wurtzite GaN (P63mc), Al on Ga's site next to Mg on Ga's site, charge 0, spin 1/2, about C1 symmetry, nucleus: Ga with 4 N at 1.91 to 1.96 Å, 5.0 Å from the atom with the most spin by HSE06 (remark: may not be the lowest state of this charge; not fully relaxed; the cell is far too small for this state; the isotropic part lacks core polarization) => A_iso(⁶⁹Ga) -29.4 MHz, dipolar hyperfine coupling T(⁶⁹Ga) (A∥ = A_iso + 2T) 1.63 MHz
sapphire (Al2O3), Ga_Al-Ga_Al pair, charge +1, spin 1/2, about C1 symmetry, nucleus: Ga with 5 O at 1.84 to 2.04 Å, part of the defect, 2.39 Å from the atom with the most spin by PBEsol on HSE06 geometries (remark: the isotropic part lacks core polarization) => A_iso(⁶⁹Ga) -29.9 MHz, dipolar hyperfine coupling T(⁶⁹Ga) (A∥ = A_iso + 2T) 1.65 MHz